- ordered Ge0.5Si0.5C (space group P-4m2, #115), ε_biax = -2% in the (100) plane: DFT-PBEsol length of lattice vector c 4.363 Å, mass per unit volume 4.829 g/cc, avg. NN distance rNN 1.889 Å, minimum first-shell coordination distance d_min of Ge 1.937 Å, largest Ge–ligand distance in the first coordination shell 1.953 Å, ε⊥ (normal to the (100) plane) 0.751 %
- ordered Si0.5Ge0.5 (space group P-6m2, #187), ε_biax = -1.2% in the (10-10) plane: DFT (r2SCAN) length of lattice vector c 6.373 Å, mass per unit volume 4.000 g/cc, avg. NN distance rNN 2.362 Å, minimum first-shell coordination distance d_min of Si 2.344 Å, largest Si–ligand distance in the first coordination shell 2.391 Å, ε⊥ (normal to the (10-10) plane) 0.506 %
- NaHF2 (space group R-3m, #166): DFT-PBEsol length of lattice vector c 13.77 Å, mass per unit volume 2.160 g/cc, avg. NN distance rNN 1.435 Å [experiment: a = 3.468, c = 13.76 Å (CsCl2I type, 298 K), density 2.14 g/cm³]
- cristobalite-type BPO4, ε_biax = +3% in the (100) plane: DFT-PBEsol length of lattice vector c 6.874 Å, mass per unit volume 2.590 g/cc, avg. NN distance rNN 1.485 Å, minimum first-shell coordination distance d_min of O 1.468 Å, largest O–ligand distance in the first coordination shell 1.545 Å, ε⊥ (normal to the (100) plane) 0.013 % [experiment: BPO4 (tetragonal, I-4): density 2.807 g/cm³ (X-ray density, hydrothermally grown); unstrained BPO4 (high-cristobalite type, I-4): c = 6.636 Å]